Computed values

Si0.75Ge0.25(001)/SiO2 heterostructure with the Si0.75Ge0.25 epitaxially strained to Si, Si atom (bonded to 3 Si at 2.35 to 2.55 Å and 1 Ge at 2.47 Å; 2.1 Å from the defect's centre; 7.8 Å into the Si0.75Ge0.25 from the interface) at a Si vacancy (charge -2; 8.9 Å into the Si0.75Ge0.25 from the interface) in a stack | hybrid DFT (HSE06) (remark: one small model of the interface; the alloy is an ordered stand-in) | ground-state intrinsic atomic orbital (IAO) charge on the silicon atom -0.06 e
Si0.5Ge0.5(001)/SiO2 heterostructure with the Si0.5Ge0.5 epitaxially strained to Si, Si atom (bonded to 1 H at 1.48 Å, 2 O at 1.62 to 1.64 Å and 1 Si at 2.30 Å; bonded to the added H; at the interface) at interstitial H (charge -1; 1.0 Å into the amorphous SiO2 from the interface) in a stack | hybrid DFT (HSE06) (remark: one small model of the interface; the alloy is an ordered stand-in; includes a wider rearrangement of the stack; atoms move off their sites) | ground-state intrinsic atomic orbital (IAO) charge on the silicon atom 1.12 e
Si3N4 on polar-face Al0.25Ga0.75N, Si atom (bonded to 4 N at 1.66 to 1.86 Å; 3.1 Å from the defect's centre; 3.2 Å into the amorphous Si3N4 from the interface at the metal face (0001) of Al0.25Ga0.75N) at an N vacancy (charge +3; 5.3 Å into the amorphous Si3N4 from the interface at the N face (000-1) of Al0.25Ga0.75N) in a stack | hybrid DFT (HSE06) (remark: one small model of the interface; includes a wider rearrangement of the stack; atoms move off their sites) | ground-state intrinsic atomic orbital (IAO) charge on the silicon atom 1.50 e
film of Hf0.5Zr0.5O2 on SiO2-covered Si(001), Si atom (bonded to 4 O at 1.60 to 1.68 Å; 3.9 Å from the defect's centre; 2.6 Å into the amorphous SiO2 from the SiO2/Hf0.5Zr0.5O2 interface nearest the channel's lower face) at interstitial H (charge +1; 2.8 Å into the amorphous SiO2 from the SiO2/Hf0.5Zr0.5O2 interface nearest the channel's lower face) in a stack | hybrid DFT (HSE06) (remark: one small model of the interface) | ground-state intrinsic atomic orbital (IAO) charge on the silicon atom 1.83 e
SiO2 on the polar faces of 4H-SiC (model 3), Si atom (bonded to 2 O at 1.66 Å, 1 C at 1.89 Å and 1 Si at 2.50 Å; 1.4 Å from the defect's centre; 1.2 Å into the amorphous SiO2 from the interface at the C face (000-1) of 4H-SiC) at an O vacancy (charge 0; 1.7 Å into the amorphous SiO2 from the interface at the C face (000-1) of 4H-SiC) in a stack | hybrid DFT (HSE06) (remark: one small model of the interface) | ground-state intrinsic atomic orbital (IAO) charge on the silicon atom 1.18 e
Si(001)–SiO2 interface subjected to a biaxial compression of 1.5%, Si atom (bonded to 3 Si at 2.32 to 2.35 Å; 2.5 Å from the defect's centre; 3.5 Å into the Si from the interface) at a Si vacancy (charge -1; spin moment 1 μB; 2.1 Å into the Si from the interface) in a stack | hybrid DFT (HSE06) (remark: one small model of the interface) | ground-state intrinsic atomic orbital (IAO) charge on the silicon atom -0.06 e
Si3N4 on the polar faces of GaN, Si atom (bonded to 3 N at 1.70 to 1.75 Å; 0.0 Å from the defect's centre; 5.1 Å into the amorphous Si3N4 from the interface at the N face (000-1) of GaN) at a Si dangling bond (backed by three N) (charge 0; spin moment 1 μB; 5.1 Å into the amorphous Si3N4 from the interface at the N face (000-1) of GaN) in a stack | hybrid DFT (HSE06) (remark: one small model of the interface) | ground-state intrinsic atomic orbital (IAO) charge on the silicon atom 1.09 e
pseudomorphic Si0.5Ge0.5 on Si(001), Si atom (bonded to 1 H at 1.71 Å and 4 Si at 2.33 to 2.53 Å; bonded to the added H; 6.3 Å into the Si from the interface) at interstitial H (charge -1; 7.3 Å into the Si from the interface) in a stack | hybrid DFT (HSE06) (remark: one small model of the interface) | ground-state intrinsic atomic orbital (IAO) charge on the silicon atom 0.07 e